{"compound": "adsorbate-free Cu(111)", "system": "surface Cu atom (bonded to 9 Cu, and to Si of the adsorbate; level with the adsorbate-free surface's top heavy atom; Cu-Cu 2.49 to 2.58 Å, Cu-adsorbate Si 2.31 Å; one of 2 alike) beside the adsorbed product of the step SiMe3* → SiMe2* + Me* (earlier: SiMe3(NMe2) dissociates at its bond to NMe2), coverage 1.14 × 10¹⁴ cm⁻²", "method": "PBEsol ΔSCF on r2SCAN+rVV10 geometries", "remark": "its lab check passed, but had no case like this; the product may have lower forms", "core-level Cu 2p3/2 binding energy (from the Fermi level, calibrated to one measured line) [eV]": 933.06, "core-level Cu 2p3/2 binding-energy shift (relative to the substrate's own line) [eV]": 0.25}